Computed values

fluorite TiO2 in Fm-3m was studied in Buckingham (force field), where its structural energy difference relative to the P6422 form equals -324.2 meV per atom.
Within MACE-MPA-0 (machine-learned potential), stishovite (SiO2) in P42/mnm is found to have a structural energy difference relative to the P6422 form of 193.6 meV per atom.